Calculated properties

* MgAu5Hg2 (I4/mmm): PET-MAD-S 1.6 (machine-learned potential) min. optical phonon freq. at Γ (imag. as negative) 27.21 1/cm
* monoclinic MgZnSSe (No. 6), +1.6% biaxial strain in the (001) plane: N12 mean electronic dielectric constant ε∞ 5.143, orientationally averaged refractive index in the long-wavelength limit 2.268
* tetragonal Cs2CdTiO4 (No. 82): r2SCAN calculated min. direct gap 4.008 eV
* AgCu3 (Pmmn): LDA near-Fermi-level density of states (DOS, window half-width ≈ 0.2 eV) 0.299 states/eV per atom
* CuNiAl12 (R-3), -1.5% uniaxial strain along [11-20], other dimensions held: r2SCAN near-Fermi-level density of states (DOS, window half-width ≈ 0.4 eV) 0.375 states/eV per atom
* Mn3Sn2S2 (R-3m): HSE06 largest on-site spin moment 3.336 μB
* A15 Nb3Al, at 4.5 GPa: WC V/N 16.8 A^3/atom
* tetragonal Rb2AgBr7 (No. 139): LDA (remark: doubtful: it includes the strain energy of another functional's geometry) E_f -1.05 eV per atom
* tetragonal Cs2ScI5 (No. 123), -0.75% uniaxial strain along [001]: optB86b-vdW (remark: doubtful) hole eff. mass (directional harmonic avg.) 0.957 mₑ
* Fe7Ni (Pmmm), -0.75% biaxial strain in the (001) plane: PBEsol near-Fermi-level density of states (DOS, window half-width ≈ 0.2 eV) 1.189 states/eV per atom, spin polarisation of the electronic states near the Fermi level -10.06 %, largest on-site spin moment 2.527 μB, strain-induced change in total energy 1.488 meV atom⁻¹, direction-averaged in-plane stress σip (positive for tension) -2.804 GPa
* tetragonal SbTeO (No. 139): HSE06 near-Fermi-level density of states (DOS, window half-width ≈ 0.2 eV) 0.089 states/eV per atom
* monoclinic HfTiW2C3 (No. 8), on the lattice of TiNbW2C3: r2SCAN average nearest-neighbour interatomic distance 2.114 angstrom, Hf-site bond length averaged over the 5 nearest neighbours 2.227 angstrom
* hexagonal Sc3RuIr2Ga3 (No. 189), on the lattice of Sc3RuCo2Ga3: r2SCAN (remark: doubtful) near-Fermi-level density of states (DOS, window half-width ≈ 0.2 eV) 0.735 states/eV per atom
* Pt7Ni4 (P-1): r2SCAN (remark: doubtful: the average over energy may be far from the value at the Fermi level itself, and can even change the other way) near-Fermi-level density of states (DOS, window half-width ≈ 0.4 eV) 0.972 states/eV per atom
* B31 RhGe: optB86b-vdW near-Fermi-level density of states (DOS, window half-width ≈ 0.2 eV) 0.485 states/eV per atom
* TiRuIr2 (P4/mmm): PBEsol single-crystal elastic constant C13 237.7 GPa, single-crystal elastic constant C33 455.9 GPa, single-crystal elastic constant C44 219.9 GPa, Poisson's ratio (Hill) 0.276, longitudinal sound velocity vl (polycrystalline) 5.780 km s⁻¹, aggregate shear-wave velocity VS 3.215 km s⁻¹